We ran HSE06 on a phosphorus dopant on an aluminum site in corundum (Al2O3) (charge -1, spin 1/2, about C3 symmetry, nucleus: Al with 6 O at 1.79 to 2.06 Å, 2.96 Å from the atom with the most spin, mean of 3 alike) (remark: the isotropic part lacks core polarization) and found that its isotropic component of the aluminum-27 hyperfine interaction is 3.20 MHz and its ²⁷Al dipolar hyperfine coupling b (A_∥ = a_iso + 2b) is 0.63 MHz.